Calculated properties

Crystal; Symmetry; Case; Functional; Remark; Result
reaction Rh(MeCp)(chd)* → Rh(chd)* + (MeCp)* on Rh(211) precovered with 1.7 (MeCp) per nm²; -; 1.78 nm² cell, chd: 1,3-cyclohexadiene; RPBE//rev-vdW-DF2; "the layer has a lower arrangement that the search missed; the barrier may be far too high, as the top wasn't joined to the reactant; no saddle, as the path falls straight to the products"; apparent barrier along the proposed path, referenced to the gas-phase reactant 1.60 eV
beta-Si₃N₄; -; v_N-C_N associate, at N sites with 3 Si neighbors (average 1.74 Å) and 3 Si neighbors (average 1.74 Å), spin moment 0 μB in the -2 charge state and 1 μB in the -3 charge state; HISS; "the pair isn't bound at some charges; such values missed their lab check"; "Franck–Condon energy EFC in final charge state -2, from the ground-state geometry of initial charge state -3 0.99 eV; Huang–Rhys factor S for relaxation in charge state -2 from the geometry of charge state -3 15; effective vibrational energy ħΩ of the charge -2 state along the -2/-3 configuration coordinate 56 meV; Franck–Condon energy EFC in final charge state -3, from the ground-state geometry of initial charge state -2 0.87 eV; Huang–Rhys factor S for relaxation in charge state -3 from the geometry of charge state -2 14; effective vibrational energy ħΩ of the charge -3 state along the -2/-3 configuration coordinate 52 meV"
a-In-Ga-O (cation ratio In:Ga = 1:2); -; "O atom (bonded to 1 In and 2 Ga; 2.63 Å from the defect) at interstitial H (charge -1; as H on metal; nearest metals Ga at 1.5 Å, In at 2.7 Å, Ga at 2.8 Å, Ga at 3.5 Å and Ga at 3.6 Å)"; r2SCAN meta-GGA; "such values missed their lab check; a learned potential made the glass; usually not the lowest form at this charge; includes a lasting rearrangement of the glass"; "electric quadrupole coupling constant C_Q of the O-17 nucleus 4.77 MHz; quadrupole asymmetry parameter η 0.51"
Al(N(CH₃)₂)3 + CH₃ → Al(CH₃NCH₂)(N(CH₃)₂)2 + CH₄ in the gas phase; -; -; transition-state theory with Eckart tunneling on PW6B95-D3(BJ)//ωB97X-D3(BJ); -; "log10 of the high-pressure-limit rate constant (cm³ molecule⁻¹ s⁻¹) at 100 °C -15.4; log10 of the high-pressure-limit rate constant (cm³ molecule⁻¹ s⁻¹) at 200 °C -14.9; log10 of the high-pressure-limit rate constant (cm³ molecule⁻¹ s⁻¹) at 300 °C -14.5; log10 of the high-pressure-limit rate constant (cm³ molecule⁻¹ s⁻¹) at 400 °C -14.2"
gaseous Ru(acac)2Cl; -; acac: acetylacetonate; ωB97X-D3(BJ); -; net dipole moment 2.45 D
Σ7 (321) symmetric tilt boundary about [1̄11] in CsCl-type RuAl with phosphorus in place of aluminum; -; number of solute atoms per unit GB area = 1.0 nm⁻²; LAK + Landauer transport; "the same calculation in r2SCAN missed its lab check on pure metals' clean boundaries; may not be converged"; "change in specific resistance relative to the clean grain boundary -0.090 fΩ m²; Sharvin-corrected specific resistance 1.09 fΩ m²; R̄ 59.8 %; Landauer conductance divided by cross-sectional area 0.5485 ×10¹⁵ S/m²"
3C-SiC; F-43m; B on C's site next to B on C's site, 3C polytype, charge +1, spin 1/2, about Cs symmetry, nucleus: B with 4 Si at 1.94 to 2.14 Å, part of the defect and with the most spin, mean of 2 alike; r2SCAN on HSE06 geometries; "probably depends on the cell's size; in a test radical the isotropic part was over 25% off the all-electron value"; "a_iso(¹¹B) 16.9 MHz; ¹¹B anisotropic hyperfine constant b (A∥ = a + 2b) 8.08 MHz"
amorphous Ga-Zn oxide (Ga:Zn = 1:1); -; "O atom (bonded to 1 Ga and 3 Zn; 3.73 Å from the defect) at interstitial H (charge -1; as a hydroxyl; nearest metals Zn at 2.2 Å, Zn at 2.5 Å, Ga at 2.7 Å, Ga at 2.8 Å and Ga at 3.0 Å)"; r2SCAN meta-GGA; "such values missed their lab check; a learned potential made the glass; metals trap two of the electrons; the sign means little, as η is near 1"; "electric quadrupole coupling constant C_Q of the O-17 nucleus 2.13 MHz; quadrupole asymmetry parameter η 0.92"